When an O vacancy with added 2 H near the interface of amorphous SiO2 on amorphous InGaZnO4 (model 2) (0.5 Å into the amorphous InGaZnO4 from interface 1) is calculated with HSE06 (remark: one site in one model; includes a wider rearrangement of the stack; a lower structure may be missing; not checked against measurements), the E_B (bound if positive) relative to 2 separate interstitial H atoms at 5.0 Å in a-SiO2, for E_F = E_CBM(a-InGaZnO4) is 2.14 eV.